DFT results

Task: estimate the LDA result for Ge-site Cr (4-fold site) in rhombohedral ordered Sn1.5Ge1.5N4 (R-3m, no. 166) (on 1 of 6 sublattice sites).
Answer: computed energy gap between occupied and unoccupied states 0.000 eV

Q: What does LDA give for a neutral Se-site vacancy (site 2 of 2) in trigonal SnSSe (P3m1, no. 156) (supercell size: 24 atoms)?
A: The computed energy gap between occupied and unoccupied states is 0.000 eV.

Q: What does HSE03 give for a neutral N self-interstitial in trigonal ordered In0.5Al0.5N (P3m1, no. 156) ((0001) biaxial strain ε = +1.5% (indexed on the ordered crystal's axes), 36 atoms per cell)?
A: The computed energy gap between occupied and unoccupied states is 0.556 eV, the net magnetic moment of the simulation cell (spin only) is 1 μ_B and the largest local magnetic moment (spin contribution) is 0.286 μ_B.

Task: estimate the PBEsol result for Ga-site Pb (site 2 of 3) in monoclinic ordered Ga0.6Al0.4Sb (Cm, no. 8) (on 1 of 9 sublattice sites).
Answer: computed energy gap between occupied and unoccupied states 0.000 eV

Q: What does PBE+D3(BJ) give for Se-site As in trigonal Hf3S4Se2 (P-3m1, no. 164) (on 1 of 8 sublattice sites) (remark: doubtful: the moment doesn't fit the electron count, so bands are partly filled on this k-mesh)?
A: The computed energy gap between occupied and unoccupied states is 0.000 eV.

Task: estimate the PBE result for trigonal Hg3Zn3S5Se (P3m1, no. 156).
Answer: computed energy gap between occupied and unoccupied states 0.000 eV

Task: estimate the vdW-DF-C09 result for a neutral H interstitial defect in trigonal SnSi2CGe2 (P3m1, no. 156) ((0001) biaxial strain ε = -2% (indexed on the ordered crystal's axes), 54 atoms per cell).
Answer: computed energy gap between occupied and unoccupied states 0.000 eV

Task: estimate the r²SCAN result for O-site P (next to 3 Cd and 1 Zn) in hexagonal CdZn2O3 (P6_3mc, no. 186) (on 1 of 18 sublattice sites).
Answer: computed energy gap between occupied and unoccupied states 0.000 eV

Q: What does AM05 give for a neutral Cd-site vacancy in tetragonal ordered Cd0.25Hg0.75Se (P-42m, no. 111) (-0.5% biaxial strain in the (001) plane, 32-atom supercell)?
A: The computed energy gap between occupied and unoccupied states is 0.000 eV.

Task: estimate the optB88-vdW result for Ge-site Sb (3-fold site) in trigonal SnGe2SeTe2 (P3m1, no. 156) (on 1 of 8 sublattice sites).
Answer: computed energy gap between occupied and unoccupied states 0.000 eV

Task: estimate the PBEsol result for Sb substituting for Te in PbCdSeTe (R3m) (under +3% of biaxial strain in the (0001) plane (on the ordered crystal's own axes), 1 in 7).
Answer: computed energy gap between occupied and unoccupied states 0.000 eV

Q: What does PBE give for Ga-site Fe (site 1 of 3) in monoclinic ordered In0.5Ga0.5N (Cm, no. 8) (on 1 of 9 sublattice sites)?
A: The computed energy gap between occupied and unoccupied states is 0.000 eV.